Task: estimate the DFT (r2SCAN) result for Th2CoB10 (space group Pbam).
Answer: states at Fermi level with spin-orbit coupling 0.18 per eV per atom